DFT results

SrGaSi [Pmmm] | r²SCAN | ⟨q$_{Bader}$⟩(Sr): 1.34 e | ⟨q$_{Bader}$⟩(Ga): -0.53 e | ⟨q$_{Bader}$⟩(Si): -0.80 e
monoclinic C$_{10}$H$_{19}$N$_{2}$O$_{4}$P [P2$_{1}$] | r2SCAN+rVV10 | ⟨q$_{Bader}$⟩(C): 0.42 e | ⟨q$_{Bader}$⟩(H): 0.04 e | ⟨q$_{Bader}$⟩(P): 3.50 e | ⟨q$_{Bader}$⟩(O): -1.29 e | ⟨q$_{Bader}$⟩(N): -1.62 e
triclinic C$_{13}$H$_{10}$ClN$_{3}$OS [P-1] | r2SCAN+rVV10 | ⟨q$_{Bader}$⟩(C): 0.28 e | ⟨q$_{Bader}$⟩(H): 0.17 e | ⟨q$_{Bader}$⟩(O): -1.21 e | ⟨q$_{Bader}$⟩(N): -1.33 e | ⟨q$_{Bader}$⟩(S): 0.04 e | ⟨q$_{Bader}$⟩(Cl): -0.25 e
tetragonal Au$_{6}$CuGe [I4/mmm] | r²SCAN | ⟨q$_{Bader}$⟩(Cu): 0.39 e | ⟨q$_{Bader}$⟩(Au): -0.14 e | ⟨q$_{Bader}$⟩(Ge): 0.48 e